Computed values

CaScCu2Ge2 [P-3m1] by DFT-HSE06 → average DOS within approximately ±0.2 eV of the Fermi level 0.338 states/eV per atom
PdPtRuTa [Pmmm], neutral Ru_Ta center, 32-atom cell by r2SCAN+SOC → average DOS within approximately ±0.4 eV of the Fermi level 0.780 states/eV per atom